Calculated properties

TaI$_5$* dissociation to TaI$_4$* + I* on the (10$\bar{1}$2) face of Si-terminated TaSi$_2$ carrying 6.5 CH$_3$ per nm², slab cell with a surface area of 1.53 nm² / rev-vdW-DF2 (remark: the surface itself rearranges) / TS Ta···I distance (bond cleavage) 3.81 Å / imaginary frequency of the transition state (magnitude, rigid slab) 10 cm-1 / net QTAIM charge on the adsorbate in the transition state -0.54 e / ZPE difference between transition state and initial state 0.00 eV